- TaWS3Se (Pm): optB88-vdW density of states N(E) averaged over approximately EF ± 0.4 eV 0.462 states/eV per atom
- Ta2NbRu2Cu (P4mm), (110)-oriented surface, film thickness 4.3 Å: HSE06 hybrid DFT computed energy band gap 0.00 eV
- MnPtSe3S (Pm): r2SCAN+rVV10 D_calc 6.891 g/cm^3, average nearest-neighbor distance 2.432 Å, a-axis length 5.597 Å, lattice parameter b 3.605 Å, c 6.197 Å, conventional-cell β 90.30 °
- Cu2CdSiSe3Te (Cm), (010)-oriented surface, film thickness 12.3 Å: PET-OMat-S (machine-learned potential) surface formation energy 0.38 J m⁻²
- Pb3SnS3Se (Cm), neutral antisite Pb on the Sn sublattice (Pb_Sn) (next to 6 S), 48 atoms/cell: DFT (PBEsol) avg. 1NN radial relaxation around the defect (+ outward, − inward) 0.052 Å, largest host-atom relaxation distance 0.058 Å
- magnesium aluminate spinel (Fd-3m), Pt on the Mg site (Pt_Mg), 1 of 8 replaced: r2SCAN+rVV10 (remark: doubtful: it includes the strain energy of another functional's geometry) substitution energy 9.22 eV
- In2AlSb3 (Imm2), (010)-oriented surface, film thickness 20.3 Å: vdW-DF3-opt2 (remark: doubtful: it includes the strain energy of another functional's geometry) surface formation energy 0.50 J m⁻²
- Sc6IrSb2 (P-62m): PET-OMAD-S (machine-learned potential) (remark: without LO-TO splitting) maximum zone-center phonon frequency (no LO-TO splitting) 270 1/cm
- Ga4PAs2Sb (Amm2), neutral Sb-site vacancy (V_Sb), 32 atoms/cell: AM05 (remark: doubtful: the moment doesn't fit the electron count, so bands are partly filled on this k-mesh) total spin moment ms of the cell 0.634 μB, highest spin magnetic moment among all atomic sites 0.128 μB
- gadolinium aluminate perovskite (Pnma), (100)-oriented surface, film thickness 10.6 Å: EV93 net magnetization 1.40 μ_B/atom
- Nb4MoS10 (R3m), neutral Nb vacancy (site 3 of 4), 45-atom cell: r2SCAN+D3(BJ) avg. 1NN radial relaxation around the defect (+ outward, − inward) -0.105 Å, largest host-atom relaxation distance 1.164 Å
- Co2Pt6Ni (Fmmm): BEEF-vdW density of states N(E) averaged over approximately EF ± 0.2 eV 0.948 states/eV per atom, spin polarisation of the electronic states near the Fermi level -53.89 %, highest spin magnetic moment among all atomic sites 2.015 μB